GGA-PBEsol run on TiGe3C4 (space group P3m1) finished: conduction-band effective mass = 0.68 mₑ
OFR2 run on YRuZn2 (space group I4/mmm) (remark: doubtful: it includes the strain energy of another functional's geometry) finished: E_f = -0.3 eV per atom
PET-OMat-S (machine-learned potential) run on CsKGeCl6 (space group F-43m) (remark: without LO-TO splitting) finished: highest optical phonon frequency at Γ = 285 cm^-1
r2SCAN meta-GGA run on SnCu (space group R-3m) finished: E_f = 0.2 eV per atom
HSE06 hybrid DFT run on hawleyite (CdS), +4.5% shear strain between [110] and [001] finished: computed electronic band gap = 1.8 eV [observed: unstrained CdS (sphalerite, F-43m): band gap = 2.42 eV (298 K)]
r2SCANh run on Al2AsSb (space group P-4m2), +2.4% biaxial strain in the (001) plane finished: computed electronic band gap = 1.4 eV
PET-MAD-S 1.6 (machine-learned potential) run on Y2ScInN4 (space group P4mm) finished: E_f = -1.5 eV per atom
r2SCAN meta-GGA run on B4PAsSb2 (space group R3m), +1% uniaxial strain along [11-20] finished: computed Eg^dir = 1.292 eV
SevenNet-0 (machine-learned potential) run on NbNiCu2 (space group Pmmn) (remark: doubtful: it relaxed to a cell whose proportions differ from the given one's by over 8%) finished: min. optical phonon freq. at Γ (imag. as negative) = 72.00 cm^-1
PBEsol+D3(BJ) run on SrBi2O6 (space group P-31m) finished: computed electronic band gap = 1.4 eV [observed: optical gap = 1.93 eV (diffuse reflectance)]
HSE06 hybrid DFT run on AgInTe2O8 (space group C2/m) finished: computed Eg^dir = 2.030 eV
rVV10 run on Ti2Nb2SeS (space group Imma), +2.25% shear strain between [010] and [001] finished: computed electronic band gap = 0.0 eV
SevenNet-l3i5 (machine-learned potential) run on MgCdSn2As4 (space group I-4) finished: arithmetic mean of the Voigt and Reuss shear moduli = 16.64 GPa, VRH Young's modulus = 44.69 GPa, elastic stiffness constant C11 = 64.20 GPa, elastic stiffness constant C12 = 40.45 GPa, elastic stiffness constant C13 = 38.57 GPa, elastic stiffness constant C33 = 62.48 GPa
DFT-LDA run on TiSn2Se6 (space group P-31m), on the lattice of TiSn2S6 (remark: without LO-TO splitting) finished: highest optical phonon frequency at Γ = 299 cm^-1
optB88-vdW run on InGa3P2As2 (space group Amm2) finished: cell volume per atom = 24 Å³ per atom
BEEF-vdW run on LiVTe2 (space group P63/mmc) (remark: doubtful: the result may have an error that comes from the set-up or the analysis) finished: min. optical phonon freq. at Γ (imag. as negative) = 35.65 cm^-1
GGA-PBEsol run on K4Ta3NbO12 (space group Im-3m) finished: arithmetic mean of the Voigt and Reuss shear moduli = 126.5 GPa, VRH Young's modulus = 313.3 GPa, elastic stiffness constant C11 = 444.3 GPa, elastic stiffness constant C12 = 77.55 GPa, elastic stiffness constant C44 = 98.26 GPa
HSE06 hybrid DFT run on Na2Cu2ZrSe4 (space group C2/m), on the lattice of Na2Cu2ZrS4 (remark: without LO-TO splitting) finished: highest optical phonon frequency at Γ = 251 cm^-1
PET-OMAD-S (machine-learned potential) run on LiZnSeCl (space group R3m) finished: B0 = 37 GPa
vdW-DF2 run on Li5VO5 (space group C2/m) (remark: doubtful) finished: conduction-band effective mass = 1.33 mₑ
r2SCAN meta-GGA run on ZnZr (space group P-3m1), on the lattice of MgZr finished: density of states N(E) averaged over approximately EF ± 0.2 eV = 0.840 states/eV per atom, ⟨vF⟩ = 3.044 10⁵ m/s, direction-averaged Drude plasma frequency = 3.392 eV, Drude plasma frequency for light polarized in the basal plane = 3.708 eV, free-carrier plasma energy in the c direction = 2.649 eV, ρ0λ averaged over transport directions = 17.72 10⁻¹⁶ Ω m²
WC run on Mg4SSe2Te (space group Pmm2) finished: cell volume per atom = 27 Å³ per atom
r2SCAN+rVV10 run on Mo4S3SeTe4 (space group P3m1), -1.6% biaxial strain in the (0001) plane finished: cell parameter a = 3.308 Å, length of lattice vector c = 27.02 Å, calculated density = 6.935 g cm⁻³, average nearest-neighbor distance ⟨dNN⟩ = 2.569 Å, shortest S–X distance (X in the first shell) = 2.429 Å, longest S bond length in the first coordination shell = 2.436 Å
PET-OMAD-S (machine-learned potential) run on AlB3P3As (space group Pm) finished: E_f = -0.2 eV per atom